Formula, Symmetry, Functional, Remark, Density of states within about 0.2 eV of the Fermi level [states/eV per atom]
CSi₄Sn₃, No. 6, r2SCAN+rVV10, "doubtful: the k-mesh, or the interpolation on it, may be too coarse", 0.185